Simulation summary

Calculations on Nb3Mn2Pd (P4/mmm) with vdW-DF-C09 yield a formation energy from the elements of -0.15 eV/atom.

With MACE-MPA-0 (machine-learned potential), we obtain for trigonal Na2TeO3 (P321) a formation energy from the elements of -1.59 eV/atom. When Na2TeO3 (P21/c) is measured, the formation enthalpy is -1003 kJ/mol.